Computed values

Crystal & Case & Method & Remark & (+/0) donor level above the valence band [eV] \\
\hline
interstitial Ga in borosilicate glass at 4 B : 15 Si & mean over cells' lowest sites & DFT-r2SCAN & not checked against measurements; the glass is a bond-switching model & 4.53 \\